DFT results

cubic aluminium arsenide (F-43m), beryllium on the aluminum sublattice at the Al-core 90° Shockley partial dislocation, Burgers vector 1/6⟨112⟩, line along ⟨110⟩, glide plane (111), core structure: glide set, with the double-period reconstruction, one defect per 16.1 Å of line by HSE06 on r2SCAN geometries (remark: not checked against measurements; includes the potential of a charged line, which depends on the cell) => charge transition level ε(+1/-1) at the dislocation core, relative to the bulk VBM 1.59 eV
cubic indium(III) phosphide (F-43m), carbon on the indium sublattice at the In-core 90° Shockley partial dislocation, Burgers vector 1/6⟨112⟩, line along ⟨110⟩, glide plane (111), core structure: glide set, with the double-period reconstruction, one defect per 16.7 Å of line by r²SCAN (remark: not checked against measurements) => Fermi level above the bulk VBM at which the defect in the bulk changes between charge states +1 and 0 0.73 eV
Ge (Fd-3m), Au on Ge's site at the perfect screw dislocation, Burgers vector 1/2⟨110⟩, line along ⟨110⟩, core structure: glide set, reconstructed with a double period, one defect per 16.1 Å of line by HSE06 on r2SCAN geometries (remark: not checked against measurements; an electronic state is unsure) => Fermi level above the bulk VBM at which the defect in the bulk changes between charge states -2 and -3 0.77 eV
cubic aluminium antimonide (F-43m), zinc on the aluminum sublattice at the Al-core 30° Shockley partial dislocation, Burgers vector 1/6⟨112⟩, line along ⟨110⟩, glide plane (111), core structure: glide set, with its core atoms paired along the line, one defect per 17.5 Å of line by HSE06 on r2SCAN geometries (remark: not checked against measurements; includes the potential of a charged line, which depends on the cell) => charge transition level ε(+1/-1) at the dislocation core, relative to the bulk VBM 0.80 eV
cubic carborundum (F-43m), substitutional Ta on the Si site at the C-core 90° Shockley partial, Burgers vector 1/6⟨112⟩, line along ⟨110⟩, glide plane (111), core structure: glide set, with the double-period reconstruction, one defect per 12.3 Å of line by r²SCAN (remark: not checked against measurements) => charge transition level ε(+1/0) at the dislocation core, relative to the bulk VBM 1.04 eV, charge transition level ε(0/-1) at the dislocation core, relative to the bulk VBM 1.17 eV
cubic gallium(III) phosphide (F-43m), Ga-site As at a perfect (undissociated) screw dislocation, Burgers vector 1/2⟨110⟩, line along ⟨110⟩, core structure: glide set, reconstructed with a double period, one defect per 15.4 Å of line by r²SCAN (remark: not checked against measurements) => charge transition level ε(+2/+1) at the dislocation core, relative to the bulk VBM 0.65 eV, charge transition level ε(+1/0) at the dislocation core, relative to the bulk VBM 0.67 eV, charge transition level ε(0/-2) at the dislocation core, relative to the bulk VBM 1.07 eV, Fermi level above the bulk VBM at which the defect in the bulk changes between charge states +2 and +1 0.43 eV, Fermi level above the bulk VBM at which the defect in the bulk changes between charge states +1 and 0 0.87 eV
cubic elemental silicon (Fd-3m), substitutional Se on the Si site at the 30° Shockley partial dislocation, Burgers vector 1/6⟨112⟩, line along ⟨110⟩, glide plane (111), core structure: glide set, with its core atoms paired along the line, one defect per 15.4 Å of line by r²SCAN (remark: not checked against measurements) => charge transition level ε(+1/0) at the dislocation core, relative to the bulk VBM 0.27 eV, Fermi level above the bulk VBM at which the defect in the bulk changes between charge states +2 and +1 0.23 eV, Fermi level above the bulk VBM at which the defect in the bulk changes between charge states +1 and 0 0.58 eV
hexagonal gallium(III) nitride (P6_3mc), F interstitial at an a-type TED, Burgers vector 1/3⟨11-20⟩, line along [0001], glide plane (1-100), core structure: 8 ring, one defect per 10.4 Å of line by r²SCAN (remark: not checked against measurements) => charge transition level ε(0/-1) at the dislocation core, relative to the bulk VBM 0.82 eV, Fermi level above the bulk VBM at which the defect in the bulk changes between charge states +3 and +2 0.02 eV, Fermi level above the bulk VBM at which the defect in the bulk changes between charge states +2 and -1 0.34 eV
BAs (F-43m), Cd on B's site at the As core of the 30° Shockley partial, Burgers vector 1/6⟨112⟩, line along ⟨110⟩, glide plane (111), core structure: glide set, with its core atoms paired along the line, one defect per 13.5 Å of line by HSE06 on r2SCAN geometries (remark: not checked against measurements; includes the potential of a charged line, which depends on the cell) => charge transition level ε(0/-1) at the dislocation core, relative to the bulk VBM 0.28 eV
GaSb (F-43m), C on Sb's site at the Ga core of the 90° Shockley partial, Burgers vector 1/6⟨112⟩, line along ⟨110⟩, glide plane (111), core structure: glide set, with the double-period reconstruction, one defect per 17.3 Å of line by HSE06 on r2SCAN geometries (remark: not checked against measurements; includes the potential of a charged line, which depends on the cell; an electronic state is unsure) => charge transition level ε(+1/-1) at the dislocation core, relative to the bulk VBM 0.35 eV
C (Fd-3m), C vacancy at the Frank partial of interstitial type, Burgers vector 1/3⟨111⟩, line along ⟨110⟩, fault plane (111), core structure: 5/7 ring, with every atom fourfold, one defect per 10.1 Å of line by HSE06 on r2SCAN geometries (remark: not checked against measurements) => Fermi level above the bulk VBM at which the defect in the bulk changes between charge states -1 and -2 4.81 eV